r²SCAN gives the (0 0 1) face of Y-Zn compound YZn₃ [Pnma, no. 62] (Y-terminated, with Zn beneath) a direction-averaged surface stress (tensile positive) of 0.5 N/m.